DFT results

Task: estimate the r2SCAN ΔSCF on r2SCAN+rVV10 geometries result for a surface Pt atom (bonded to 9 Pt, and to Ru of the adsorbate; level with the adsorbate-free surface's top heavy atom) beside the adsorbed product of the step Ru(dmbd)(CO)3 → Ru(dmbd)(CO)2* + CO* (dmbd = 2,3-dimethylbutadiene) on bare (111)-oriented platinum surface (adsorbate coverage of 0.94 per nm²) (remark: its lab check passed, but had no case like this; the program warned about the relaxation's electronic state; the product may have lower forms).
Answer: Fermi-referenced Pt 4f7/2 XPS binding energy calibrated to a single measured peak 71.15 eV, XPS chemical shift of Pt 4f7/2 from the substrate component 0.09 eV, initial-state contribution to the Pt 4f7/2 core-level shift relative to the substrate peak -0.08 eV and final-state component of the Pt 4f7/2 CLS (referenced to the substrate line) 0.17 eV